Simulation summary

| formula | system | theory | remark | log10 of the prefactor of the reaction from the adsorbed state in s⁻¹ (250 °C) | log10 of the rate constant of the reaction from the adsorbed state in s⁻¹ (250 °C) |
|---|---|---|---|---|---|
| a-Si3N4 with 4.3 NH2/nm² and 4.3 NH/nm² | reaction [C2H3O2]* + Mo(NtBu)2(NMe2)2 → NMe2* + [C2H3O2]Mo(NtBu)2(NMe2) (Mo(NtBu)2(NMe2)2 = bis(tert-butylimido)bis(dimethylamido)molybdenum) at a full inhibitor layer of acetic acid (bound by AcOH + NH2* → C2H3O2* + NH3; 4.3 per nm²), supercell area 1.16 nm², p_gas = 10 Pa | transition-state theory on r2SCAN+rVV10 | not checked against measurements; an unconfirmed saddle; crowded by its periodic images; its edge-sharing tetrahedra may be unusually reactive; one patch of a glass that a learned potential made; other bonds change too; the slab has a lower form; with estimated vibrations | 10.7 | -11.4 |
| clean (111) facet of Cu | reaction [C2H5S]* + HfCp(NMe2)3 → NMe2* + [C2H5S]Hf(C5H5)(NMe2)2 (HfCp(NMe2)3 = (cyclopentadienyl)tris(dimethylamido)hafnium) at a full inhibitor layer of ethanethiol (bound by EtSH → C2H5S* + ½ H2; 6.1 per nm²), less one molecule per cell,, supercell area 1.48 nm², p_gas = 10 Pa | transition-state theory on r2SCAN+rVV10 | not checked against measurements; from a constrained structure, not a true saddle; with estimated vibrations | 12.7 | -11.5 |
| amorphous HfO2 with 6.7 OH per nm² | reaction [C5H7O2]* + Hf(MeCp)2Me(OMe) → Me* + [C5H7O2]Hf(MeCp)2(OMe)* (Hf(MeCp)2Me(OMe) = methoxo(methyl)bis(methylcyclopentadienyl)hafnium) at a full inhibitor layer of acetylacetone (enol) (bound by Hacac + OH* → C5H7O2* + H2O; 3.3 per nm²), less one molecule per cell,, 1.19 nm² cell, gas at 10 Pa | transition-state theory on r2SCAN+rVV10 | not checked against measurements; one patch of a glass that a learned potential made; with estimated vibrations | 10.8 | -12.4 |
| clean (110) facet of W | reaction [Cl]* + Hf(NMe2)4 → NMe2* + [Cl]Hf(NMe2)3 (Hf(NMe2)4 = tetrakis(dimethylamido)hafnium) at a full inhibitor layer of chlorotrimethylsilane (bound by SiMe3Cl → SiC3H9* + Cl*; 2.0 per nm²), supercell area 1.48 nm², p_gas = 10 Pa | transition-state theory on r2SCAN+rVV10 | not checked against measurements; from a constrained structure, not a true saddle; with estimated vibrations | 8.5 | -2.5 |
| a-Al2O3 (7.2 OH/nm²) | reaction InCp → In* + C5H5* (InCp = (cyclopentadienyl)indium), supercell area 1.11 nm², p_gas = 10 Pa | transition-state theory on r2SCAN+rVV10 | this method missed its lab check on sticking probabilities; a higher saddle may lie on the way; one patch of a glass that a learned potential made; other bonds change too; the adsorbed molecule has a nearly broken bond; the slab has a lower form; with estimated vibrations | 13.1 | 5.2 |
| a-SiO2 (4.1 OH/nm²) | reaction Mo(CO)6 → Mo(CO)5* + CO at a full inhibitor layer of butylphosphonic acid (bound by BuPO3H2 + OH* → PC4H10O3* + H2O; 3.4 per nm²), supercell area 1.45 nm², p_gas = 10 Pa | transition-state theory on r2SCAN+rVV10 | not checked against measurements; from a constrained structure, not a true saddle; one patch of a glass that a learned potential made; the slab has a lower form; with estimated vibrations | 12.1 | -10.6 |
| clean TiN(100) surface | reaction Mo(PhEt)2 → Mo(PhEt)* + PhEt* (Mo(PhEt)2 = bis(ethylbenzene)molybdenum) at a full inhibitor layer of butanal (bound by butanal → C4H7O* + ½ H2; 5.6 per nm²), less one molecule per cell,, supercell area 1.78 nm², p_gas = 10 Pa | transition-state theory on r2SCAN+rVV10 | not checked against measurements; from a constrained structure, not a true saddle; with estimated vibrations | 12.8 | -67.6 |
| bare Mo(110) | reaction [C4H9S]* + Ru(tmm)(CO)3 → [C4H9S]Ru(tmm)(CO)2* + CO (Ru(tmm)(CO)3 = tricarbonyl(trimethylenemethane)ruthenium) at a full inhibitor layer of butanethiol (bound by BuSH → C4H9S* + ½ H2; 5.9 per nm²), less one molecule per cell,, 1.54 nm² cell, gas at 10 Pa | transition-state theory on r2SCAN+rVV10 | not checked against measurements; from a constrained structure, not a true saddle; the top may be a constrained point on the way into the layer; with estimated vibrations | 11.0 | -4.5 |